Simulation summary

- 2H-MoSe2 (P63/mmc), V substituting for Mo, 12.5% V: PBEsol+DMFT largest lasting magnetic moment of any d shell in the paramagnetic regime 0.231 μ_B, instantaneous d-shell moment (maximum over sites) 1.812 μ_B
- BaRh2GeP (I4mm), (100) surface, 8.0 Å film: HSE WF 3.85 eV
- TiHf4Se10 (P-3m1), neutral Se vacancy (V_Se) (site 1 of 5), 45-atom cell, from the pure elements: PET-MAD-S 1.6+D3(BJ) (machine-learned potential) formation enthalpy 3.79 eV
- ZnCu9Au3Ba6As11 (C222): SG4 density of electronic states g(E) within roughly 0.4 eV on either side of the Fermi level 0.350 states/eV per atom